YIrP2 (I-4m2) / optB88-vdW / min. optical phonon freq. at Γ (imag. as negative): 110.9 cm-1
Al4AuGa2La (P4/mmm, #123) / HSE06 / min. optical phonon freq. at Γ (imag. as negative): 65.73 cm-1
AsGa3InPSb2 (Pm, #6) / LDA / min. optical phonon freq. at Γ (imag. as negative): 48.47 cm-1
PPd5Ti (P4/mmm, #123) / HISS / min. optical phonon freq. at Γ (imag. as negative): 95.02 cm-1